Simulation summary

Task: estimate the HSE06 result for TaPt3Zn2 (P4/mmm).
Answer: stiffness matrix element C33 264.2 GPa, stiffness matrix element C44 101.1 GPa, Poisson's ratio (Voigt–Reuss–Hill average) 0.302, vL (polycrystal) 4.416 km s⁻¹, polycrystalline shear wave velocity 2.354 km s⁻¹ and Debye temperature from elastic constants 318.0 K

Task: estimate the PBEsol result for BaSrPdO2Se (I4/mmm).
Answer: stiffness matrix element C33 82.17 GPa, stiffness matrix element C44 17.85 GPa, highest Gamma-point phonon wavenumber of the calculated cell 623.5 1/cm, Poisson's ratio (Voigt–Reuss–Hill average) 0.307, vL (polycrystal) 4.272 km s⁻¹ and polycrystalline shear wave velocity 2.253 km s⁻¹

Q: What does HSE06 give for Ta2NiAl3 (P63/mmc)?
A: The stiffness matrix element C33 is 375.2 GPa, the stiffness matrix element C44 is 127.2 GPa, the Poisson's ratio (Voigt–Reuss–Hill average) is 0.210, the vL (polycrystal) is 6.106 km s⁻¹, the polycrystalline shear wave velocity is 3.698 km s⁻¹ and the Debye temperature from elastic constants is 497.9 K.

Q: What does PBEsol give for Al4NPAs2 (No. 82)?
A: The stiffness matrix element C33 is 134.7 GPa, the stiffness matrix element C44 is 67.76 GPa, the Poisson's ratio (Voigt–Reuss–Hill average) is 0.280, the Vickers hardness HV from an empirical formula is 7.594 GPa, the vL (polycrystal) is 6.915 km s⁻¹ and the polycrystalline shear wave velocity is 3.825 km s⁻¹.